Computed values

Y3RhPd2InSn2(010) surface [Amm2], 13.3 Å thick film by GGA-PBEsol (remark: doubtful) -> density of states within about 0.2 eV of the Fermi level 0.486 states/eV per atom
Nb2Mo3(110) surface [P4/mmm], 9.0 Å thick film by GGA-PBEsol -> density of states within about 0.2 eV of the Fermi level 0.794 states/eV per atom